Calculated properties

We ran harmonic transition-state theory on optB88-vdW//rev-vdW-DF2 on the reaction Ti(N(CH3)2)2* → Ti(CH3NCH2)(N(CH3)2)* + H* on Si/Ti-terminated C54-TiSi2(131) (axes a < b < c) (remark: the same calculation in rev-vdW-DF2 missed its lab check on barriers) and found that its log10 of the forward rate constant in s⁻¹ at 200 °C is 7.4, its log10 of the forward rate constant in s⁻¹ at 300 °C is 8.2, its log10 of the forward rate constant in s⁻¹ at 400 °C is 8.8 and its base-10 logarithm of the per-site reverse rate constant in s⁻¹ at 300 °C and unit coverages is 8.5.
We ran harmonic transition-state theory on optB88-vdW//rev-vdW-DF2 on CHC(CF$_{3}$)O* dissociation to CC(CF$_{3}$)O* + H* at the (0001) surface of ruthenium (remark: the same calculation in rev-vdW-DF2 missed its lab check on barriers) and found that its log10 of the forward rate constant in s⁻¹ at 200 °C is 8.8, its log10 of the forward rate constant in s⁻¹ at 300 °C is 9.6, its log10 of the forward rate constant in s⁻¹ at 400 °C is 10.1 and its base-10 logarithm of the per-site reverse rate constant in s⁻¹ at 300 °C and unit coverages is 7.8.
When NH$_{3}$* + Cl* → NH$_{2}$* + HCl* on the Si-terminated HfSi(210) surface (b < c < a) is calculated with harmonic transition-state theory on rev-vdW-DF2 (remark: this method missed its lab check on barriers; freeing the products takes more than this barrier; a reactant or product has no intact minimum), the log10 of the forward rate coefficient in s⁻¹ per surface site at 200 °C, for unit coverages of the reactants is -6.6, the log10 of the forward rate coefficient in s⁻¹ per surface site at 300 °C, for unit coverages of the reactants is -3.1 and the log10 of the forward rate coefficient in s⁻¹ per surface site at 400 °C, for unit coverages of the reactants is -0.6.
When the reaction MoCp2* + H* → Mo(Cp)* + CpH* on Mo(111) is calculated with harmonic transition-state theory on RPBE//rev-vdW-DF2 (remark: the saddle is only one stage's, and another may be higher; DFT didn't follow the whole path), the log10 of the forward rate coefficient in s⁻¹ per surface site at 200 °C, for unit coverages of the reactants is -2.1, the log10 of the forward rate coefficient in s⁻¹ per surface site at 300 °C, for unit coverages of the reactants is 0.5, the log10 of the forward rate coefficient in s⁻¹ per surface site at 400 °C, for unit coverages of the reactants is 2.4 and the base-10 logarithm of the per-site reverse rate constant in s⁻¹ at 300 °C and unit coverages is -2.2.
When Al(CH$_{3}$CH(CH$_{2}$)CH$_{3}$)2(Me-amd)(ad) → Al(CH$_{3}$CH(CH$_{2}$)CH$_{3}$)(Me-amd)(ad) + CH$_{3}$CH(CH$_{2}$)CH$_{3}$(ad) (Al$_{3}$Sc(111) slab, Al/Sc termination) (Me-amd: N,N'-dimethylacetamidinate) is calculated with harmonic transition-state theory on optB88-vdW//rev-vdW-DF2 (remark: the same calculation in rev-vdW-DF2 missed its lab check on barriers), the log10 of the forward rate constant in s⁻¹ at 200 °C is 5.2, the log10 of the forward rate constant in s⁻¹ at 300 °C is 6.4, the log10 of the forward rate constant in s⁻¹ at 400 °C is 7.3, the base-10 logarithm of the per-site reverse rate constant in s⁻¹ at 300 °C and unit coverages is 2.2 and the log10 of the probability of reaction per surface impingement from the gas at 300 °C is -0.4.
When the surface reaction Ta(CH$_{3}$O)$_{3}$(NH)(ads) → Ta(CH$_{3}$OH)(CH$_{3}$O)$_{2}$N(ads) on N-terminated ε-TaN(10$\bar{1}$1) is calculated with harmonic transition-state theory on r²SCAN+rVV10//rev-vdW-DF2 (remark: the same calculation in rev-vdW-DF2 missed its lab check on barriers), the log10 of the forward rate constant in s⁻¹ at 200 °C is 1.0, the log10 of the forward rate constant in s⁻¹ at 300 °C is 3.2, the log10 of the forward rate constant in s⁻¹ at 400 °C is 4.8 and the log10(k$_{rev}$/s⁻¹) at 300 °C is 10.1.
When the elementary step CN* → C* + N* on NiAl(110) (Al/Ni-terminated) is calculated with harmonic transition-state theory on RPBE//rev-vdW-DF2, the log10 of the forward rate constant in s⁻¹ at 200 °C is -8.3, the log10 of the forward rate constant in s⁻¹ at 300 °C is -4.6, the log10 of the forward rate constant in s⁻¹ at 400 °C is -2.1 and the base-10 logarithm of the per-site reverse rate constant in s⁻¹ at 300 °C and unit coverages is -1.1.
When AlH(CH$_{3}$)I(ads) → AlHI(ads) + CH$_{3}$(ads) on γ-TiAl(110) with Al termination is calculated with harmonic transition-state theory on rev-vdW-DF2 (remark: this method missed its lab check on barriers), the log10 of the forward rate constant in s⁻¹ at 200 °C is 8.3, the log10 of the forward rate constant in s⁻¹ at 300 °C is 9.0, the log10 of the forward rate constant in s⁻¹ at 400 °C is 9.5, the base-10 logarithm of the per-site reverse rate constant in s⁻¹ at 300 °C and unit coverages is 11.6 and the log10 of the probability of reaction per surface impingement from the gas at 300 °C is 0.0.
When the decomposition of an adsorbed C6 chain to adsorbed CCCCC and a carbon adatom on the (211) surface of rhodium (chain-C6: a chain of bare carbon atoms) is calculated with harmonic transition-state theory on r²SCAN+rVV10//rev-vdW-DF2 (remark: the same calculation in rev-vdW-DF2 missed its lab check on barriers; the slab's lower magnetic state isn't used), the log10 of the forward rate constant in s⁻¹ at 200 °C is 1.6, the log10 of the forward rate constant in s⁻¹ at 300 °C is 3.7, the log10 of the forward rate constant in s⁻¹ at 400 °C is 5.1 and the base-10 logarithm of the per-site reverse rate constant in s⁻¹ at 300 °C and unit coverages is -0.4.
When bond scission in cyclo[C(CH$_{2}$CH$_{3}$)(SiI$_{3}$)CHCHCHCH]* giving (EtCp)* and SiI$_{3}$* on the Ni-terminated (100) facet of δ-Ni$_{2}$Si (cell edges b < a < c) is calculated with harmonic transition-state theory on r²SCAN+rVV10//rev-vdW-DF2 (remark: the same calculation in rev-vdW-DF2 missed its lab check on barriers; the path may rise further; only an estimate, as no saddle converged; further bonds break past the saddle), the log10 of the forward rate constant in s⁻¹ at 200 °C is 8.7, the log10 of the forward rate constant in s⁻¹ at 300 °C is 9.3, the log10 of the forward rate constant in s⁻¹ at 400 °C is 9.7, the base-10 logarithm of the per-site reverse rate constant in s⁻¹ at 300 °C and unit coverages is -14.4 and the log10 of the probability of reaction per surface impingement from the gas at 300 °C is 0.0.
When the reaction SiHF* → SiH* + F* on Co/Si-terminated CoSi(100) is calculated with harmonic transition-state theory on optB88-vdW//rev-vdW-DF2 (remark: the same calculation in rev-vdW-DF2 missed its lab check on barriers), the log10 of the forward rate constant in s⁻¹ at 200 °C is 7.2, the log10 of the forward rate constant in s⁻¹ at 300 °C is 8.2, the log10 of the forward rate constant in s⁻¹ at 400 °C is 8.9 and the base-10 logarithm of the per-site reverse rate constant in s⁻¹ at 300 °C and unit coverages is 9.8.
We ran harmonic transition-state theory on RPBE//rev-vdW-DF2 on the reaction COH* → OH* + C* on Mo/Si-terminated tetragonal MoSi2(110) and found that its log10 of the forward rate constant in s⁻¹ at 200 °C is 2.0, its log10 of the forward rate constant in s⁻¹ at 300 °C is 3.8, its log10 of the forward rate constant in s⁻¹ at 400 °C is 5.2 and its base-10 logarithm of the per-site reverse rate constant in s⁻¹ at 300 °C and unit coverages is -0.3.
When the reaction CH2CH* → CH2C* + H* on Al-terminated θ-CuAl2(001) is calculated with harmonic transition-state theory on r²SCAN+rVV10//rev-vdW-DF2 (remark: the same calculation in rev-vdW-DF2 missed its lab check on barriers), the log10 of the forward rate constant in s⁻¹ at 200 °C is 0.5, the log10 of the forward rate constant in s⁻¹ at 300 °C is 2.8, the log10 of the forward rate constant in s⁻¹ at 400 °C is 4.4 and the base-10 logarithm of the per-site reverse rate constant in s⁻¹ at 300 °C and unit coverages is 9.5.
We ran harmonic transition-state theory on rev-vdW-DF2 on the dissociation of Ir(acac)2* into Ir(acac)* and acac* on the Ir(211) surface (acac: acetylacetonate) (remark: this method missed its lab check on barriers; the saddle is mainly another motion than the bond's breaking) and found that its log10 of the forward rate constant in s⁻¹ at 200 °C is 7.2, its log10 of the forward rate constant in s⁻¹ at 300 °C is 8.3, its log10 of the forward rate constant in s⁻¹ at 400 °C is 9.0 and its base-10 logarithm of the per-site reverse rate constant in s⁻¹ at 300 °C and unit coverages is 4.1.
We ran harmonic transition-state theory on optB88-vdW//rev-vdW-DF2 on Al(CH3)Cl2(a) → AlCl2(a) + CH3(a), RhAl(110), Al/Rh termination (remark: the same calculation in rev-vdW-DF2 missed its lab check on barriers) and found that its log10 of the forward rate constant in s⁻¹ at 200 °C is 8.6, its log10 of the forward rate constant in s⁻¹ at 300 °C is 9.2, its log10 of the forward rate constant in s⁻¹ at 400 °C is 9.5, its base-10 logarithm of the per-site reverse rate constant in s⁻¹ at 300 °C and unit coverages is 10.5 and its log10 of the probability of reaction per surface impingement from the gas at 300 °C is 0.0.
We ran harmonic transition-state theory on optB88-vdW//rev-vdW-DF2 on SiCl$_{2}$F(ads) → SiCl$_{2}$(ads) + F(ads) on Si-terminated NbSi$_{2}$(10$\bar{1}$2) (remark: the same calculation in rev-vdW-DF2 missed its lab check on barriers; the saddle has no imaginary mode on a rigid slab) and found that its log10 of the forward rate constant in s⁻¹ at 200 °C is 9.6, its log10 of the forward rate constant in s⁻¹ at 300 °C is 10.1, its log10 of the forward rate constant in s⁻¹ at 400 °C is 10.5 and its base-10 logarithm of the per-site reverse rate constant in s⁻¹ at 300 °C and unit coverages is 11.3.
We ran harmonic transition-state theory on RPBE//rev-vdW-DF2 on the reaction MoO(OH)Cl2* + H* → MoOCl2* + H2O* on Mo/N-terminated β-Mo2N(001) and found that its log10 of the forward rate coefficient in s⁻¹ per surface site at 200 °C, for unit coverages of the reactants is -6.7, its log10 of the forward rate coefficient in s⁻¹ per surface site at 300 °C, for unit coverages of the reactants is -3.0, its log10 of the forward rate coefficient in s⁻¹ per surface site at 400 °C, for unit coverages of the reactants is -0.4 and its base-10 logarithm of the per-site reverse rate constant in s⁻¹ at 300 °C and unit coverages is 8.1.
When CNH$_{2}$* dissociation into NH$_{2}$* and C* on Co(0001) is calculated with harmonic transition-state theory on optB88-vdW//rev-vdW-DF2 (remark: the same calculation in rev-vdW-DF2 missed its lab check on barriers), the log10 of the forward rate constant in s⁻¹ at 200 °C is -4.7, the log10 of the forward rate constant in s⁻¹ at 300 °C is -1.7, the log10 of the forward rate constant in s⁻¹ at 400 °C is 0.3 and the base-10 logarithm of the per-site reverse rate constant in s⁻¹ at 300 °C and unit coverages is 2.2.
We ran harmonic transition-state theory on RPBE//rev-vdW-DF2 on HCl* → Cl* + H* on Ru/Si-terminated CsCl-type RuSi(110) (remark: the reactant is unbound in this method, so this means little) and found that its log10 of the forward rate constant in s⁻¹ at 200 °C is 11.5, its log10 of the forward rate constant in s⁻¹ at 300 °C is 11.6 and its log10 of the forward rate constant in s⁻¹ at 400 °C is 11.7.
When CH$_{3}$CCHC(CH$_{2}$)O(a) → CH$_{3}$CCHCCH$_{2}$(a) + O(a) on NiSi(111)-Ni/Si is calculated with harmonic transition-state theory on r²SCAN+rVV10//rev-vdW-DF2 (remark: the same calculation in rev-vdW-DF2 missed its lab check on barriers), the log10 of the forward rate constant in s⁻¹ at 200 °C is 1.4, the log10 of the forward rate constant in s⁻¹ at 300 °C is 3.5, the log10 of the forward rate constant in s⁻¹ at 400 °C is 5.1 and the base-10 logarithm of the per-site reverse rate constant in s⁻¹ at 300 °C and unit coverages is -9.7.
We ran harmonic transition-state theory on rev-vdW-DF2 on AlH(CH$_{3}$)$_{2}$Cl(a) → Al(CH$_{3}$)$_{2}$Cl(a) + H(a) on CoAl(110)-Al/Co (remark: this method missed its lab check on barriers; the barrier may be too low, as DFT didn't follow the whole path) and found that its log10 of the forward rate constant in s⁻¹ at 200 °C is 8.6, its log10 of the forward rate constant in s⁻¹ at 300 °C is 9.2, its log10 of the forward rate constant in s⁻¹ at 400 °C is 9.7 and its base-10 logarithm of the per-site reverse rate constant in s⁻¹ at 300 °C and unit coverages is 5.9.
We ran harmonic transition-state theory on r²SCAN+rVV10//rev-vdW-DF2 on the reaction Al(CH3)2* → Al(CH3)* + CH3* on Al/Ir-terminated IrAl(110) (remark: the same calculation in rev-vdW-DF2 missed its lab check on barriers) and found that its log10 of the forward rate constant in s⁻¹ at 200 °C is 11.7, its log10 of the forward rate constant in s⁻¹ at 300 °C is 11.9, its log10 of the forward rate constant in s⁻¹ at 400 °C is 12.1 and its base-10 logarithm of the per-site reverse rate constant in s⁻¹ at 300 °C and unit coverages is 7.6.
When the reaction Al(CH3CH(CH2)CH3)3* + TiCl4* → Al(CH3CH(CH2)CH3)3Cl* + TiCl3* on Al-terminated Al3Ti(110) is calculated with harmonic transition-state theory on RPBE//rev-vdW-DF2 (remark: the saddle is only one stage's, and another may be higher; DFT didn't follow the whole path), the log10 of the forward rate coefficient in s⁻¹ per surface site at 200 °C, for unit coverages of the reactants is 2.5, the log10 of the forward rate coefficient in s⁻¹ per surface site at 300 °C, for unit coverages of the reactants is 4.5, the log10 of the forward rate coefficient in s⁻¹ per surface site at 400 °C, for unit coverages of the reactants is 5.9 and the base-10 logarithm of the per-site reverse rate constant in s⁻¹ at 300 °C and unit coverages is 2.3.
When the reaction SiH3CH3* → CH3* + SiH3* on Si-terminated TiSi(210) (axes b < c < a) is calculated with harmonic transition-state theory on r²SCAN+rVV10//rev-vdW-DF2 (remark: the same calculation in rev-vdW-DF2 missed its lab check on barriers), the log10 of the forward rate constant in s⁻¹ at 200 °C is 0.1, the log10 of the forward rate constant in s⁻¹ at 300 °C is 2.3, the log10 of the forward rate constant in s⁻¹ at 400 °C is 3.8, the base-10 logarithm of the per-site reverse rate constant in s⁻¹ at 300 °C and unit coverages is 6.0 and the log10 of the probability of reaction per surface impingement from the gas at 300 °C is -4.0.
We ran harmonic transition-state theory on r²SCAN+rVV10//rev-vdW-DF2 on the reaction CCHCHC* → CCHCC* + H* on W(110) (remark: the same calculation in rev-vdW-DF2 missed its lab check on barriers) and found that its log10 of the forward rate constant in s⁻¹ at 200 °C is 3.1, its log10 of the forward rate constant in s⁻¹ at 300 °C is 4.8, its log10 of the forward rate constant in s⁻¹ at 400 °C is 6.0 and its base-10 logarithm of the per-site reverse rate constant in s⁻¹ at 300 °C and unit coverages is 2.8.
We ran harmonic transition-state theory on optB88-vdW//rev-vdW-DF2 on dissociation of adsorbed SiI$_{2}$CH$_{2}$CHCH$_{2}$ into adsorbed SiICH$_{2}$CHCH$_{2}$ and an adsorbed I atom on Si-terminated PtSi(011) (axes b < a < c) (remark: the same calculation in rev-vdW-DF2 missed its lab check on barriers) and found that its log10 of the forward rate constant in s⁻¹ at 200 °C is 11.0, its log10 of the forward rate constant in s⁻¹ at 300 °C is 11.3, its log10 of the forward rate constant in s⁻¹ at 400 °C is 11.6 and its base-10 logarithm of the per-site reverse rate constant in s⁻¹ at 300 °C and unit coverages is 7.9.
When CHCN(ads) → CH(ads) + CN(ads) on Cu(111) is calculated with harmonic transition-state theory on rev-vdW-DF2 (remark: this method missed its lab check on barriers), the log10 of the forward rate constant in s⁻¹ at 200 °C is -2.1, the log10 of the forward rate constant in s⁻¹ at 300 °C is 0.7, the log10 of the forward rate constant in s⁻¹ at 400 °C is 2.6 and the base-10 logarithm of the per-site reverse rate constant in s⁻¹ at 300 °C and unit coverages is 5.2.
We ran harmonic transition-state theory on optB88-vdW//rev-vdW-DF2 on cyclo[C(CHC)CHCHCHCH]* → cyclo[C(CHC)CCHCHCH]* + H* on the Al-terminated (100) surface of RuAl (remark: the same calculation in rev-vdW-DF2 missed its lab check on barriers; the program warned about an electronic state) and found that its log10 of the forward rate constant in s⁻¹ at 200 °C is -2.5, its log10 of the forward rate constant in s⁻¹ at 300 °C is 0.1, its log10 of the forward rate constant in s⁻¹ at 400 °C is 1.9 and its base-10 logarithm of the per-site reverse rate constant in s⁻¹ at 300 °C and unit coverages is 2.1.
When the reaction CH3C(CH)NCH* → CH2C(CH)NCH* + H* on Si-terminated CoSi2(111) is calculated with harmonic transition-state theory on optB88-vdW//rev-vdW-DF2 (remark: the same calculation in rev-vdW-DF2 missed its lab check on barriers), the log10 of the forward rate constant in s⁻¹ at 200 °C is 2.8, the log10 of the forward rate constant in s⁻¹ at 300 °C is 4.5, the log10 of the forward rate constant in s⁻¹ at 400 °C is 5.7 and the base-10 logarithm of the per-site reverse rate constant in s⁻¹ at 300 °C and unit coverages is 8.1.
We ran harmonic transition-state theory on r²SCAN+rVV10//rev-vdW-DF2 on Rh(CH$_{2}$CHCH$_{2}$)(CO)$_{2}$* → Rh(CO)$_{2}$* + CH$_{2}$CHCH$_{2}$* over the Si-terminated (011) facet of RhSi (MnP-type structure, b < a < c) (remark: the same calculation in rev-vdW-DF2 missed its lab check on barriers) and found that its log10 of the forward rate constant in s⁻¹ at 200 °C is 12.0, its log10 of the forward rate constant in s⁻¹ at 300 °C is 12.3, its log10 of the forward rate constant in s⁻¹ at 400 °C is 12.5, its base-10 logarithm of the per-site reverse rate constant in s⁻¹ at 300 °C and unit coverages is 6.6 and its log10 of the probability of reaction per surface impingement from the gas at 300 °C is 0.0.
When the reaction Al(C2H5)* → Al* + C2H5* on Al-terminated Al3Ta(110) is calculated with harmonic transition-state theory on optB88-vdW//rev-vdW-DF2 (remark: the same calculation in rev-vdW-DF2 missed its lab check on barriers), the log10 of the forward rate constant in s⁻¹ at 200 °C is 6.7, the log10 of the forward rate constant in s⁻¹ at 300 °C is 7.7, the log10 of the forward rate constant in s⁻¹ at 400 °C is 8.4 and the base-10 logarithm of the per-site reverse rate constant in s⁻¹ at 300 °C and unit coverages is 6.5.